Simulation summary

Compound	Symmetry	Functional	Incompressibility [GPa]
La3Zn2	I4/mmm, tetragonal	PBEsol	37
Sc3NiZn2	P4/mmm, tetragonal	PET-OMat-S (machine-learned potential)	80
BaAuAl6	P4/mmm, tetragonal	PET-OMAD-S (machine-learned potential)	66
Sc2GaAl3P6	P31m	PBEsol	77
Mg3GeTe4	I-42m, tetragonal	SevenNet-0 (machine-learned potential)	38
Co3NiTe8	R-3, rhombohedral	PBEsol	103
CdHg4Se4Te	Cm, monoclinic	MACE-MPA-0 (machine-learned potential)	38
Ba2Al3GaTe8	P-42m	PBEsol	25
LiSr2AsO	P4/mmm	PBEsol	57
Pd7Au	Fm-3m, cubic	PET-MAD-S 1.6 (machine-learned potential)	161
Sc2InAlN4	R3m	PBEsol	213
LiZrRuBi	F-43m, cubic	PET-OMAD-S (machine-learned potential)	121
LaLu5WO12	P1, triclinic	PBEsol	150
MgZn2Se3	P3m1, trigonal	PET-OMat-S (machine-learned potential)	51
LaPtSn2Si	I4mm, tetragonal	HSE06	95
WSiC2	P63mc, hexagonal	PBEsol	235
CuMg2AlS4	I-42m	PBEsol	71
AgIr2Cu	P4/mmm, tetragonal	PBEsol	234
NaLi2H3I2ClBr3	P1	PET-OMat-S+D3(BJ) (machine-learned potential)	11
Sr2Au	Fm-3m, cubic	PBEsol	27
SrAu2Sn	R-3m, rhombohedral	SevenNet-0 (machine-learned potential)	54
Sr2Ga3Al4Si	P-4m2	PBEsol	61
CaMgPd2Al2	P-3m1, trigonal	PBEsol	65
AlIn2N3	Imm2	PBEsol	155